DFT results

## Ag3CuI4 (P-43m)
PBE+D3 results
maximum phonon frequency at Γ (simulation cell): 140.9 cm-1

## Pb4SnSeTe2S2 (Imm2)
PET-MAD-S 1.6 (machine-learned potential) results
maximum phonon frequency at Γ (simulation cell): 192.7 cm-1

## ordered CsCd0.5Hg0.5Br3 (Fm-3m)
PBE+D3(BJ) results
maximum phonon frequency at Γ (simulation cell): 172.4 cm-1

## AuSbTa6 (Pm-3)
PBE results
maximum phonon frequency at Γ (simulation cell): 200.2 cm-1

## RbKAl2F8 (Cmmm)
PBEsol results
maximum phonon frequency at Γ (simulation cell): 661.4 cm-1

## GaP
rSCAN results
maximum phonon frequency at Γ (simulation cell): 375.5 cm-1

## ordered Al0.75Ga0.25P0.75As0.25 (Cm)
r²SCAN results
maximum phonon frequency at Γ (simulation cell): 439.1 cm-1
mixing energy relative to Ga4P3As and Al4P3As in the Cm structure: 5.830 meV atom⁻¹

## ordered K0.5Na0.5Ta0.5Nb0.5O3 (F-43m)
MACE-MPA-0+D3(BJ) (machine-learned potential) results
maximum phonon frequency at Γ (simulation cell): 920.0 cm-1

## ordered Si0.875Ge0.125 (P-43m)
Tersoff (force field) results
maximum phonon frequency at Γ (simulation cell): 527.4 cm-1
mixing energy relative to Ge and Si in the Fd-3m structure: 3.062 meV atom⁻¹

## BiO8V2Y (I-4m2)
PBEsol results
maximum phonon frequency at Γ (simulation cell): 878.1 cm-1
mixing energy relative to BiVO4 and YVO4 in the I41/amd structure: 5.322 meV atom⁻¹

## Mn4Fe8CoNi3 (I4mm)
SevenNet-l3i5 (machine-learned potential) results
maximum phonon frequency at Γ (simulation cell): 285.3 cm-1
mixing energy relative to MnFe2Co and MnFe2Ni in the P4mm structure: 3.066 meV atom⁻¹

## CrMoO12W2 (Imm2)
PET-OMat-S (machine-learned potential) results
maximum phonon frequency at Γ (simulation cell): 997.9 cm-1

## BaS3 (P-421m)
SevenNet-0 (machine-learned potential) results
maximum phonon frequency at Γ (simulation cell): 436.0 cm-1

## CuAu-ordered In0.5Ga0.5Sb
PBE results
maximum phonon frequency at Γ (simulation cell): 187.4 cm-1
mixing energy relative to InSb and GaSb in the F-43m structure: 15.27 meV atom⁻¹

## Hf2O8SiTi (I-4m2)
PBE results
maximum phonon frequency at Γ (simulation cell): 932.9 cm-1

## Sn4Se3S (Pm-3m)
PBEsol results
maximum phonon frequency at Γ (simulation cell): 96.19 cm-1

## ordered Ba0.5Sr0.5TiO3 (R3m)
r²SCAN results
maximum phonon frequency at Γ (simulation cell): 804.9 cm-1

## rock salt FNa (Fm-3m)
PBE results
maximum phonon frequency at Γ (simulation cell): 277.0 cm-1

## zinc-blende ZnS (F-43m)
MACE-MPA-0 (machine-learned potential) results
maximum phonon frequency at Γ (simulation cell): 301.9 cm-1

## HfSnMoS6, sheet
AM05 results
maximum phonon frequency at Γ (simulation cell): 341.4 cm-1

## ordered PtAl1.5Ga0.5 (Pn-3m)
r²SCAN results
maximum phonon frequency at Γ (simulation cell): 312.0 cm-1
mixing energy relative to PtGa2 and PtAl2 in the Fm-3m structure: -2.546 meV atom⁻¹

## SiGe7 (P-43m)
LDA results
maximum phonon frequency at Γ (simulation cell): 384.6 cm-1
mixing energy relative to Si and Ge in the Fd-3m structure: 3.603 meV atom⁻¹

## CuPt-ordered GaP0.5As0.5
PET-OMat-S (machine-learned potential) results
maximum phonon frequency at Γ (simulation cell): 357.3 cm-1

## BaCaF2Cl2 (Imma)
PET-MAD-S 1.6 (machine-learned potential) results
maximum phonon frequency at Γ (simulation cell): 339.3 cm-1

## diamond cubic Si (Fd-3m)
LDA results
maximum phonon frequency at Γ (simulation cell): 513.0 cm-1

## ordered Mg0.5Zn0.5SiO3 (Cm)
rigid-ion Morse (force field) results
remark: doubtful: it relaxed to a cell whose proportions differ from the given one's by over 8%
maximum phonon frequency at Γ (simulation cell): 968.0 cm-1
mixing energy relative to MgSiO3 and ZnSiO3 in the C2/m structure: -20.47 meV atom⁻¹

## Sn4SSe2Te (Pmmm)
LDA results
maximum phonon frequency at Γ (simulation cell): 168.3 cm-1

## NiPdSn2Zr2 (P-4m2)
r²SCAN results
maximum phonon frequency at Γ (simulation cell): 226.0 cm-1
mixing energy relative to ZrNiSn and ZrPdSn in the F-43m structure: 10.14 meV atom⁻¹

## O3SrTi (R3m)
MACE-MPA-0 (machine-learned potential) results
maximum phonon frequency at Γ (simulation cell): 821.8 cm-1

## ordered Sc0.5In0.5N (P4/mmm)
r²SCAN results
maximum phonon frequency at Γ (simulation cell): 526.4 cm-1
mixing energy relative to ScN and InN in the Fm-3m structure: 62.60 meV atom⁻¹

## CdGaInSe4 (P222)
WC results
maximum phonon frequency at Γ (simulation cell): 255.4 cm-1
mixing energy relative to CdIn2Se4 and CdGa2Se4 in the P-42m structure: -0.993 meV atom⁻¹

## Cl6CrV, isolated sheet
SevenNet-0 (machine-learned potential) results
maximum phonon frequency at Γ (simulation cell): 317.7 cm-1